Calculated properties

Cr2Co2SiGe (P-6m2), 3 + 3 superlattice by LAK (remark: doubtful: it includes the strain energy of another functional's geometry) → E$_{form}$ 0.08 eV atom⁻¹
CrHfN$_2$ (I4$_1$/amd, #141) by hybrid DFT (HSE06) (remark: doubtful: it includes the strain energy of another functional's geometry) → E$_{form}$ -1.22 eV atom⁻¹
LaAuCuGaSn (P4/nmm), 1 + 1 superlattice by DFT (r2SCAN) (remark: doubtful: it includes the strain energy of another functional's geometry) → E$_{form}$ -0.61 eV atom⁻¹
antiperovskite Ba$_3$SnO by BEEF-vdW → E$_{form}$ -1.49 eV atom⁻¹
ZrTiPt$_2$Ni$_2$Cd$_2$ (P$\bar{4}$m2, #115), periodic 1/1 multilayer by DFT-PBEsol → E$_{form}$ -0.46 eV atom⁻¹
LaPtGe$_2$ (Cmcm, #63) by MACE-MPA-0 (machine-learned potential) → E$_{form}$ -0.95 eV atom⁻¹
NbTaAl (P6$_3$/mmc, #194) by r2SCAN+rVV10 (remark: doubtful: it includes the strain energy of another functional's geometry) → E$_{form}$ -0.21 eV atom⁻¹
Na$_2$TiAlTe$_4$ (P$\bar{3}$m1, #164), periodic 2/2 multilayer by DFT (LDA) (remark: doubtful: it includes the strain energy of another functional's geometry) → E$_{form}$ -0.70 eV atom⁻¹